First-principles data

We ran r2SCAN on Ga4Nb5 (space group P63/mcm, no. 193) and found that its magnetic moment per atom is 0.0 μB per atom.